When P-6m2 LiPd(10-10) on C2/m Ga2O3(100) is calculated with r2SCAN+rVV10 with HSE06 band edges (remark: this method failed a lab check: a barrier's change between two metals on one substrate), the electron barrier is 0.45 eV and the hole barrier is 3.72 eV.
When a Ti (10-10)/cubic GeTe (100) Schottky contact is calculated with r2SCAN+rVV10 with HSE06 band edges (remark: this method failed a lab check: a barrier's change between two metals on one substrate), the electron barrier is 0.42 eV and the hole barrier is -0.14 eV.
We ran r2SCAN with HSE06 band edges on a V/GaP (100) Schottky junction (remark: this method failed a lab check: a barrier's change between two contacts on one III–V crystal; this method failed a lab check: a barrier's change between two nitrides or other such compounds on Si or Ge) and found that its electron barrier is 1.13 eV and its hole barrier is 1.10 eV.
When I41/amd WB(001) on Pca21 HfO2(100) is calculated with r2SCAN+rVV10 with HSE06 band edges (remark: this method failed a lab check: a barrier's change between two metals on one substrate), the electron barrier is 1.87 eV and the hole barrier is 4.17 eV.
When a V<sub>3</sub>Sn (100)/rhombohedral Al<sub>2</sub>O<sub>3</sub> (01-12) Schottky contact is calculated with r2SCAN+rVV10 with HSE06 band edges (remark: this method failed a lab check: a barrier's change between two metals on one substrate), the electron barrier is 2.99 eV and the hole barrier is 5.21 eV.
We ran r²SCAN on sevenfold CoSi<sub>2</sub>(001)/Si(001) interface with B substituted for Si (1.69·10¹⁴ at./cm²) (remark: another sort of site lies lower; an idealized interface; this method failed its lab check) and found that its electron barrier is 0.70 eV and its hole barrier is 0.07 eV.
We ran r2SCAN with HSE06 band edges on GdSi on Ga2AsSb(001) (remark: this method failed a lab check: a barrier's change between two contacts on one III–V crystal; this method failed a lab check: a barrier's change between two nitrides or other such compounds on Si or Ge; 4f levels left out) and found that its electron barrier is 0.06 eV and its hole barrier is 0.35 eV.
When a MnSi/Si (100) Schottky junction, with Ba segregation is calculated with r2SCAN with HSE06 band edges (remark: this method failed its lab check), the electron barrier is 0.35 eV and the hole barrier is 0.77 eV.
When a film of V (110) on TeO<sub>2</sub> (101) (paratellurite type) is calculated with r2SCAN+rVV10 with HSE06 band edges (remark: the interface didn't stay intact), the electron barrier is 1.76 eV.
We ran r2SCAN with HSE06 band edges on a Ca/InP (100) Schottky junction (remark: this method failed a lab check: a barrier's change between two contacts on one III–V crystal; this method failed a lab check: a barrier's change between two nitrides or other such compounds on Si or Ge) and found that its electron barrier is -0.19 eV and its hole barrier is 1.53 eV.
When a Ta<sub>5</sub>Si<sub>3</sub>/Si (111) Schottky junction, with Er segregation is calculated with r2SCAN with HSE06 band edges (remark: this method failed its lab check; 4f levels left out), the electron barrier is 0.16 eV and the hole barrier is 0.96 eV.
We ran HSE06 on C54-TiSi<sub>2</sub>(311)/Si(111) interface with Ge substituted for Si (1.3·10¹⁴ at./cm²) (remark: an idealized interface; the same calculation in r2SCAN failed its lab check) and found that its electron barrier is 0.41 eV and its hole barrier is 0.74 eV.
When a Ni<sub>3</sub>Sn<sub>4</sub>/Ge (110) Schottky junction is calculated with r2SCAN with HSE06 band edges (remark: this method failed its lab check), the electron barrier is 0.66 eV and the hole barrier is -0.01 eV.
When a ScSi (001)/TeO<sub>2</sub> (100) Schottky contact is calculated with r2SCAN+rVV10 with HSE06 band edges (remark: this method failed a lab check: a barrier's change between two metals on one substrate), the electron barrier is 0.98 eV and the hole barrier is 3.14 eV.
When a film of Co (0001) on BN (110) (zinc blende structure) is calculated with r2SCAN+rVV10 with HSE06 band edges, the electron barrier is 3.04 eV.
We ran r2SCAN with HSE06 band edges on an Er<sub>5</sub>Si<sub>3</sub>/Si (111) Schottky junction, with Pd segregation (remark: this method failed its lab check; 4f levels left out) and found that its electron barrier is 0.28 eV and its hole barrier is 0.84 eV.